Simulation summary

- La2 O10 Ti3 V1 (C222): r²SCAN+U saturation magnetisation μ_0M_s 0.18 T, spin polarization ratio at the Fermi level 87 %